[r²SCAN with HSE06 band edges] monoclinic LaV3O9 (P21/m), interstitial vanadium, Δμ at the growth limit of lowest defect ΔHf (remark: further charges may be stable): ΔHf (EF = E_VBM + Eg/2) = 1.42 eV
[HSE06] InP, complex formed by an O dopant on a P site and a S dopant on a P site (O_P–S_P) (remark: the host may rearrange around O_P–S_P(0)): binding energy Eb (positive means attraction) for n-type limit, EF = Ec = 0.52 eV, binding energy Eb (positive means attraction) for neutral pair from neutral constituents = 0.52 eV